Within r2SCAN+rVV10, Al(111) on SnO2(110) (rutile structure) (remark: this method failed its lab check) is found to have a work of separation of 1.86 J/m², a work of adhesion (at most twice the metal's surface energy) of 1.86 J/m² and a contact angle of 36 degrees.
IrZn on amorphous HfO2 was studied in r2SCAN with HSE06 band edges (remark: a learned potential made the glass; doubtful), where its hole barrier equals 3.871 eV.
Within r2SCAN, crystalline Ni3Ir on amorphous ZrO2 (remark: a learned potential made the glass) is found to have a work function of the parted electrode of 5.004 eV and a unrelaxed work of separation of 1.572 J/m².
Al(001) on CoSi2(111) (fluorite structure) was studied in r2SCAN+rVV10, where its spacing equals 1.92 Å.
a Tm/6H-SiC(000-1) Schottky junction was studied in r2SCAN with HSE06 band edges (remark: this method failed its lab check; 4f levels left out), where its electron barrier equals 1.96 eV and its hole barrier equals 0.95 eV.
Within r2SCAN+rVV10, R-3c Ni3C(11-23) on Cmcm CaAg(010) is found to have a work of separation of 2.50 J/m², a shortest distance across of 2.20 Å and a contact potential of 2.59 eV.
monoclinic TiS3(001) with a hexagonal Pd2Si(10-10) overlayer was studied in r2SCAN+rVV10 with HSE06 band edges (remark: this method failed a lab check: a barrier's change between two metals on one substrate), where its electron barrier equals 0.29 eV and its hole barrier equals 0.80 eV.
Within r2SCAN, ScSn2 on BP(001) is found to have an interface energy of 0.55 J/m².
a Ba/AlAs(110) Schottky junction was studied in r2SCAN, where its interface energy equals -1.46 J/m².
a Fe/Ge(110) Schottky junction was studied in r2SCAN with HSE06 band edges, where its electron barrier equals 0.52 eV and its hole barrier equals 0.13 eV. When Fe on Ge is measured, the Schottky barrier for electrons is 0.42 eV (300 K, n-type, highest reported value).
P-3m1 HfSe2(0001) on I-42d AgInTe2(001) was studied in r2SCAN+rVV10, where its work of separation equals 0.14 J/m², its shortest distance across equals 3.68 Å and its interface dipole equals 0.04 eV.
a-Zn0.6Y0.4O1.2 on a single-layer WS2 substrate was studied in dielectric-dependent PBE0 (remark: a learned potential made the glass; this method failed its lab check), where its calculated insulator gap equals 4.194 eV.
the junction between In0.0625Al0.9375As0.3125Sb0.6875 and Al0.125Ga0.875As0.3125Sb0.6875 on InAs(001) was studied in HSE06 + spin-orbit coupling, where its electron barrier from the first layer into the second equals -0.516 eV, its hole barrier from the first layer into the second equals -0.394 eV, its calculated first layer's gap equals 1.444 eV and its calculated second layer's gap equals 0.534 eV.
Ir/a-SiO2 was studied in r2SCAN (remark: a learned potential made the glass), where its effective work function equals 4.882 eV, its work function of the parted electrode equals 5.227 eV and its unrelaxed work of separation equals 0.591 J/m².
Within r2SCAN+rVV10 with HSE06 band edges, tetragonal ZnSiAs2(100) with a cubic TmMg(100) overlayer (remark: this method failed a lab check: a barrier's change between two metals on one substrate; 4f levels left out) is found to have an electron barrier of 1.00 eV and a hole barrier of 0.69 eV.
Within r2SCAN, a BaSi6/AlGaN2(10-10) Schottky junction is found to have an interface energy of 0.16 J/m².